Relaxed structures from a DFT study of NH adsorbed on Al-terminated Ni2Al3(10-11)

They can include metastable forms and reference structures, such as a clean host or a free molecule. Learned potentials proposed many of the starting structures, and made any amorphous part.

A slab (Al60HNNi30), relaxed in rev-vdW-DF2 with the first 50 atoms held:
92
Lattice="11.7163 0 0 -5.5533 10.3166 0 0 0 22.5" pbc="T T F"
Al 5.361 1.13 6
Al 1.908 3.193 6
Al -1.546 5.256 6
Al 6.716 7.32 6
Al 3.262 9.383 6
Al 2.685 0.572 6.107
Al 8.154 1.882 6.054
Al -0.769 2.635 6.107
Al 4.7 3.946 6.054
Al 7.493 4.698 6.107
Al 1.246 6.009 6.054
Al 4.039 6.762 6.107
Al -2.208 8.072 6.054
Al 0.585 8.825 6.107
Al 6.055 10.136 6.054
Ni 9.837 0.777 7.418
Ni 6.383 2.841 7.418
Ni 2.929 4.904 7.418
Ni -0.524 6.967 7.418
Ni -3.978 9.031 7.418
Ni 7.162 0.221 7.528
Ni 3.708 2.284 7.528
Ni 0.254 4.348 7.528
Ni -3.2 6.411 7.528
Ni 5.063 8.474 7.528
Al 2.598 0.427 8.839
Al -0.856 2.49 8.839
Al 7.407 4.553 8.839
Al 3.953 6.617 8.839
Al 0.499 8.68 8.839
Al 5.391 1.179 8.892
Al 8.184 1.932 8.946
Al 1.937 3.243 8.892
Al 4.73 3.995 8.946
Al -1.517 5.306 8.892
Al 1.276 6.059 8.946
Al 6.746 7.369 8.892
Al -2.178 8.122 8.946
Al 3.292 9.433 8.892
Al 6.085 10.185 8.946
Ni 7.074 0.074 10.257
Ni 3.62 2.138 10.257
Ni 0.166 4.201 10.257
Ni -3.287 6.264 10.257
Ni 4.975 8.328 10.257
Ni 0.945 1.582 10.366
Ni 9.207 3.645 10.366
Ni 5.753 5.708 10.366
Ni 2.299 7.771 10.366
Ni -1.155 9.835 10.366
Al 8.102 1.799 11.644
Al 4.649 3.861 11.645
Al 1.197 5.924 11.644
Al -2.257 7.987 11.64
Al 6.003 10.051 11.64
Al 2.61 0.447 11.705
Al -0.844 2.518 11.72
Al 7.423 4.569 11.713
Al 3.959 6.639 11.713
Al 0.517 8.703 11.72
Al 5.407 1.224 11.768
Al 1.968 3.278 11.769
Al -1.494 5.346 11.765
Al 6.767 7.406 11.766
Al 3.316 9.472 11.765
Ni 0.838 1.39 13.197
Ni 9.106 3.454 13.204
Ni 5.653 5.54 13.189
Ni 2.179 7.593 13.203
Ni -1.273 9.65 13.2
Ni 9.874 0.863 13.27
Ni 6.429 2.923 13.267
Ni 2.981 4.984 13.266
Ni -0.467 7.04 13.271
Ni -3.946 9.084 13.27
Al 2.682 0.568 14.425
Al 7.983 1.64 14.447
Al 4.574 3.734 14.423
Al 1.114 5.743 14.446
Al -2.369 7.771 14.421
Al 5.868 9.852 14.42
Al 5.336 1.119 14.457
Al -0.721 2.66 14.508
Al 1.912 3.165 14.457
Al 7.543 4.756 14.476
Al -1.524 5.21 14.47
Al 4.066 6.833 14.477
Al 6.697 7.288 14.491
Al 0.585 8.879 14.508
Al 3.211 9.381 14.469
N 3.617 2.136 15.273
H 3.626 2.151 16.302

A slab (Al60HNNi30), relaxed in rev-vdW-DF2 with the first 50 atoms held:
92
Lattice="11.7163 0 0 -5.5533 10.3166 0 0 0 22.5" pbc="T T F"
Al 5.361 1.13 6
Al 1.908 3.193 6
Al -1.546 5.256 6
Al 6.716 7.32 6
Al 3.262 9.383 6
Al 2.685 0.572 6.107
Al 8.154 1.882 6.054
Al -0.769 2.635 6.107
Al 4.7 3.946 6.054
Al 7.493 4.698 6.107
Al 1.246 6.009 6.054
Al 4.039 6.762 6.107
Al -2.208 8.072 6.054
Al 0.585 8.825 6.107
Al 6.055 10.136 6.054
Ni 9.837 0.777 7.418
Ni 6.383 2.841 7.418
Ni 2.929 4.904 7.418
Ni -0.524 6.967 7.418
Ni -3.978 9.031 7.418
Ni 7.162 0.221 7.528
Ni 3.708 2.284 7.528
Ni 0.254 4.348 7.528
Ni -3.2 6.411 7.528
Ni 5.063 8.474 7.528
Al 2.598 0.427 8.839
Al -0.856 2.49 8.839
Al 7.407 4.553 8.839
Al 3.953 6.617 8.839
Al 0.499 8.68 8.839
Al 5.391 1.179 8.892
Al 8.184 1.932 8.946
Al 1.937 3.243 8.892
Al 4.73 3.995 8.946
Al -1.517 5.306 8.892
Al 1.276 6.059 8.946
Al 6.746 7.369 8.892
Al -2.178 8.122 8.946
Al 3.292 9.433 8.892
Al 6.085 10.185 8.946
Ni 7.074 0.074 10.257
Ni 3.62 2.138 10.257
Ni 0.166 4.201 10.257
Ni -3.287 6.264 10.257
Ni 4.975 8.328 10.257
Ni 0.945 1.582 10.366
Ni 9.207 3.645 10.366
Ni 5.753 5.708 10.366
Ni 2.299 7.771 10.366
Ni -1.155 9.835 10.366
Al 8.121 1.799 11.646
Al 1.183 5.933 11.636
Al -2.255 7.999 11.642
Al 5.996 10.046 11.647
Al 5.448 1.218 11.742
Al -0.851 2.515 11.706
Al 1.955 3.295 11.737
Al 4.645 3.846 11.667
Al 7.416 4.556 11.709
Al 3.972 6.652 11.72
Al 6.775 7.409 11.745
Al 0.5 8.692 11.706
Al 2.638 0.479 11.757
Al -1.504 5.348 11.788
Al 3.295 9.47 11.803
Ni 0.845 1.416 13.135
Ni 5.654 5.56 13.145
Ni 9.892 0.869 13.247
Ni 2.977 4.974 13.226
Ni 2.182 7.58 13.182
Ni -3.961 9.096 13.24
Ni 6.417 2.929 13.308
Ni 9.088 3.446 13.252
Ni -0.474 7.053 13.309
Ni -1.282 9.648 13.255
Al 4.998 1.321 14.365
Al 7.923 1.516 14.389
Al 2.059 3.075 14.409
Al 1.093 5.676 14.408
Al 6.59 7.366 14.444
Al -2.44 7.739 14.406
Al 0.662 8.981 14.396
Al -0.673 2.697 14.457
Al 4.631 3.902 14.533
Al 7.537 4.835 14.454
Al -1.541 5.214 14.509
Al 3.999 6.725 14.534
Al 3.409 9.27 14.512
Al 5.945 10.004 14.48
Al 2.563 0.47 14.61
N 1.887 10.176 15.344
H 1.79 10.258 16.363

A slab (Al60HNNi30), relaxed in rev-vdW-DF2 with the first 50 atoms held:
92
Lattice="11.7163 0 0 -5.5533 10.3166 0 0 0 22.5" pbc="T T F"
Al 5.361 1.13 6
Al 1.908 3.193 6
Al -1.546 5.256 6
Al 6.716 7.32 6
Al 3.262 9.383 6
Al 2.685 0.572 6.107
Al 8.154 1.882 6.054
Al -0.769 2.635 6.107
Al 4.7 3.946 6.054
Al 7.493 4.698 6.107
Al 1.246 6.009 6.054
Al 4.039 6.762 6.107
Al -2.208 8.072 6.054
Al 0.585 8.825 6.107
Al 6.055 10.136 6.054
Ni 9.837 0.777 7.418
Ni 6.383 2.841 7.418
Ni 2.929 4.904 7.418
Ni -0.524 6.967 7.418
Ni -3.978 9.031 7.418
Ni 7.162 0.221 7.528
Ni 3.708 2.284 7.528
Ni 0.254 4.348 7.528
Ni -3.2 6.411 7.528
Ni 5.063 8.474 7.528
Al 2.598 0.427 8.839
Al -0.856 2.49 8.839
Al 7.407 4.553 8.839
Al 3.953 6.617 8.839
Al 0.499 8.68 8.839
Al 5.391 1.179 8.892
Al 8.184 1.932 8.946
Al 1.937 3.243 8.892
Al 4.73 3.995 8.946
Al -1.517 5.306 8.892
Al 1.276 6.059 8.946
Al 6.746 7.369 8.892
Al -2.178 8.122 8.946
Al 3.292 9.433 8.892
Al 6.085 10.185 8.946
Ni 7.074 0.074 10.257
Ni 3.62 2.138 10.257
Ni 0.166 4.201 10.257
Ni -3.287 6.264 10.257
Ni 4.975 8.328 10.257
Ni 0.945 1.582 10.366
Ni 9.207 3.645 10.366
Ni 5.753 5.708 10.366
Ni 2.299 7.771 10.366
Ni -1.155 9.835 10.366
Al 8.094 1.794 11.647
Al 4.665 3.862 11.647
Al -2.27 7.996 11.636
Al 6.007 10.062 11.642
Al 2.599 0.439 11.706
Al 1.993 3.28 11.743
Al 7.411 4.578 11.706
Al -1.499 5.358 11.737
Al 1.191 5.909 11.667
Al 3.962 6.62 11.709
Al 0.517 8.715 11.719
Al 3.32 9.473 11.745
Al 5.395 1.217 11.805
Al -0.816 2.542 11.756
Al 6.76 7.411 11.787
Ni 9.108 3.478 13.134
Ni 2.2 7.623 13.147
Ni 9.855 0.843 13.239
Ni 6.437 2.934 13.249
Ni -0.476 7.037 13.226
Ni -1.272 9.643 13.185
Ni 0.818 1.395 13.253
Ni 2.963 4.991 13.306
Ni 5.633 5.511 13.252
Ni -3.929 9.117 13.31
Al 2.761 0.729 14.397
Al 1.546 3.383 14.368
Al 4.469 3.582 14.39
Al -1.393 5.137 14.409
Al -2.363 7.736 14.405
Al 3.138 9.428 14.445
Al 5.824 9.806 14.41
Al 5.505 1.019 14.515
Al 8.043 1.748 14.478
Al 7.591 4.764 14.456
Al 1.177 5.965 14.531
Al 4.081 6.895 14.457
Al 6.718 7.28 14.509
Al 0.546 8.791 14.532
Al -0.89 2.532 14.608
N 3.983 1.925 15.344
H 3.886 2.007 16.363
